Computed values

| crystal | symmetry | case | functional | result |
|---|---|---|---|---|
| Ba3ZnSe4 | R-3c | +1.6% uniaxial strain along [0001], other dimensions held | GW (G₀W₀@HSE06) | absorption edge at α = 10 μm⁻¹ 3.889 eV; reflectance (589 nm) 15.24 %; optical constant n at 589 nm 2.280; extinction coefficient at 589 nm 0.000; optical constant n at 193 nm 2.770; extinction coefficient at 193 nm 1.590 |
| WCo2Ni | P4/mmm, #123 | under uniaxial strain of +2.4% in the [001] direction | WC | average Fermi velocity 2.373 10⁵ m/s |
| AuSbS | C2/m, #12 | - | PBEsol | volume per atom 23.1 Å^3/atom |
| Ru3Co2Ag5 | R-3m, #166 | - | PBEsol | magnetic moment per atom 0.55 μ_B/atom |
| Mg3Al2P4 | C2/c | - | r2SCAN | volume per atom 19.8 Å^3/atom |
| La4GeAsTe2 | P2/m, #10 | -1% equibiaxial strain in (010) | PBEsol | mean density of states in a window of roughly ±0.2 eV centred on E_F 0.331 states/eV per atom; strain energy per atom 2.346 meV/atom; direction-averaged in-plane stress σ_ip (positive for tension) -1.223 GPa |
| Sc5Co4Sn | P4/mmm, #123 | - | PET-OMat-S (machine-learned potential) | min. optical phonon freq. at Γ (imag. as negative) 49.16 cm-1 |
| V4WC4P | R-3m | - | r2SCAN | volume per atom 10.2 Å^3/atom |